- monoclinic HfO₂, pair made of a substitutional S impurity at the O site and a substitutional Lu impurity at the Hf site (SO–LuHf): r2SCAN (remark: the host may rearrange around Lu_Hf–S_O(+5); Lu_Hf–S_O(+5) may not be converged; a level of Lu_Hf–S_O may be missing) transition level above valence band (+5/+3) 0.47 eV
- Cu₃SeTe₃V(0001) surface (R3m), 3 Cu termination above Se, from the bulk band edges: HSE06 ionization potential 6.1 eV
- CaLaPdAu (Amm2), (001) surface, ending in Ca over Au: r2SCAN work function 2.6 eV
- rutile F₂Mg (P4₂/mnm), Li at an interstitial site (Liᵢ), at the chemical potential limit most favorable to the defect: r2SCAN with HSE06 band edges (remark: further charges may be stable) formation energy with Fermi level in mid gap -1.35 eV
- orthorhombic H₂NNa(111) surface, H termination above H and N: r2SCAN calculated gap at face 2.40 eV
- chalcopyrite In₀.₅Ga₀.₅P(110) surface, P termination above InGa, from the bulk band edges: r2SCAN ionization potential 5.4 eV
- AlB2-type TaB2 (P6/mmm), dilute Al solute: r2SCAN (remark: it replaces Ta; with a chemical potential of -1.32 eV for the replaced atom) heat of solution from its element 0.73 eV
- AsS₅Sc₆(10-1) surface (C2/m), AsS5Sc6 termination above AsS5Sc6: r2SCAN tensile surface stress averaged over directions 1.9 N/m
- Cu₂PSe₄(001) surface (I-42m), half a plane of P termination above 2 Se: r2SCAN work function 5.4 eV
- scheelite O₄ScV, substitutional Mg impurity at the Sc site (Mg_{Sc}): r2SCAN with HSE06 band edges transition level above valence band (+1/-1) 0.89 eV, transition level below conduction band (+1/-1) 3.08 eV
- Ge5Si11 (P1), N on Ge's site, site 1a at 0.0 0.87 0.37, in the growth that favours it most: r2SCAN with HSE06 band edges formation energy with Fermi level in mid gap 3.50 eV
- ordered Hg₀.₅Cd₀.₅O (C2/m), Hg self-interstitial (Hgᵢ): HSE06 (remark: further charges may be stable; The perfect crystal gains by a distortion that a defect or a carrier set off in another calculation, so it is probably unstable at 0 K, and these numbers are for the undistorted form) transition level above valence band (+2/0) 1.38 eV, transition level below conduction band (+2/0) 0.61 eV
- Li2CN2 (I4/mmm), O on N's site: HSE06 transition level above valence band (+1/0) 3.10 eV, transition level below conduction band (+1/0) 1.80 eV, transition level above valence band (0/-1) 3.68 eV, transition level below conduction band (0/-1) 1.21 eV
- ZnBeTe2 (Pmn21), Te vacancy, site 2a at 0 0.1 0.38: DD-RSH-CAM (remark: further charges may be stable) transition level above valence band (+2/0) 0.52 eV, transition level below conduction band (+2/0) 2.35 eV, transition level above valence band (0/-2) 1.96 eV, transition level below conduction band (0/-2) 0.91 eV
- As₂OSr₄(001) surface (I4/mmm), Sr termination above As, from the bulk band edges: HSE06 electron affinity 1.9 eV
- CaB₅O₈(OH)·H₂O (P2₁/c), O vacancy (VO), on the 4e position, fractional coordinates 0.39, 0.67, 0.28: DD-RSH-CAM transition level above valence band (+2/0) 3.82 eV, transition level below conduction band (+2/0) 6.32 eV
- Rb₂Te₃ (Pnma), H at an interstitial site (Hᵢ), at the chemical potential limit most favorable to the defect: r2SCAN+rVV10 with HSE06 band edges formation energy with Fermi level in mid gap 1.47 eV
- Sr3In2O6 (I4/mmm), (103) surface, ending in Sr over 2 O, from the bulk band edges: HSE06 electron affinity 1.6 eV
- Mg₂O₃Zn(10-12) surface (P-3m1), Mg2O3Zn termination above Mg2O3Zn: r2SCAN empty surface states below conduction bottom 0.47 eV, tensile surface stress averaged over directions 3.8 N/m
- F₆HfV(100) surface (C2/m), half a plane of F termination above 2 F and HfV: r2SCAN+U surface energy 0.5 J/m2
- AlN, pair made of a N self-interstitial and H at an interstitial site (Nᵢ–Hᵢ): r2SCAN (remark: H_i–N_i(-4) may not be converged) transition level above valence band (-2/-4) 4.79 eV
- CsF₂H₄N (Pnma), F-on-N antisite (FN): DD-RSH-CAM (remark: further charges may be stable) transition level above valence band (+2/0) 7.37 eV, transition level below conduction band (+2/0) 4.18 eV
- α-quartz O₂Si, pair made of a substitutional C impurity at the O site and a substitutional As impurity at the Si site (CO–AsSi): HSE06 (remark: As_Si–C_O(-3) has rearranged away from the named sites; the host may rearrange around As_Si–C_O(-3); As_Si–C_O(-3) may not be converged; As_Si–C_O can rearrange into a lower defect; shallow levels aren't counted) lowest stable charge -3 e
- ordered ZnTe₀.₅Se₀.₅ (P-4m2), Se-on-Zn antisite (SeZn), at the chemical potential limit most favorable to the defect: r2SCAN+rVV10 with HSE06 band edges (remark: further charges may be stable) formation energy with Fermi level at valence band top (charge +2) 2.04 eV, formation energy with Fermi level at valence band top (charge +1) 1.98 eV, formation energy with Fermi level at valence band top (charge 0) 2.18 eV, formation energy with Fermi level at valence band top (charge -1) 3.63 eV, formation energy with Fermi level at valence band top (charge -2) 4.93 eV